CaTi$_2$Ga$_4$ (I4/mmm) / DFT (r2SCAN) (remark: metallic, and in good metals electrons carry most of the heat) / carrier thermal conductivity at 300 K according to the Wiedemann–Franz law 15 W/(m·K) / K/G 1.69 / v$_l$ 5.37 km/s / transverse sound velocity 3.09 km/s / average speed of sound 3.43 km/s / Debye temperature θ$_D$ 390 K / minimum lattice thermal conductivity κ$_{min}$ 0.94 W/(m·K)
Cu$_2$AlS$_3$ (Imm2) / DFT (r2SCAN) (remark: metallic, and in good metals electrons carry most of the heat) / carrier thermal conductivity at 300 K according to the Wiedemann–Franz law 19 W/(m·K) / K/G 2.82 / v$_l$ 5.76 km/s / transverse sound velocity 2.82 km/s / average speed of sound 3.17 km/s / Debye temperature θ$_D$ 360 K / minimum lattice thermal conductivity κ$_{min}$ 0.92 W/(m·K)
TiPt$_5$P (P4/mmm) / DFT (r2SCAN) (remark: metallic, and in good metals electrons carry most of the heat) / carrier thermal conductivity at 300 K according to the Wiedemann–Franz law 12 W/(m·K) / K/G 3.49 / v$_l$ 4.49 km/s / transverse sound velocity 2.04 km/s / average speed of sound 2.31 km/s / Debye temperature θ$_D$ 277 K / minimum lattice thermal conductivity κ$_{min}$ 0.78 W/(m·K)
Ca$_2$ScPt$_7$P$_3$ (I$\bar{4}$m2) / DFT (r2SCAN) (remark: metallic, and in good metals electrons carry most of the heat) / electronic thermal conductivity at 300 K from the Wiedemann–Franz law (PBEsol) 14 W/(m·K) / K/G 2.70 / v$_l$ 4.51 km/s / transverse sound velocity 2.25 km/s / average speed of sound 2.52 km/s / Debye temperature θ$_D$ 292 K / minimum lattice thermal conductivity κ$_{min}$ 0.76 W/(m·K)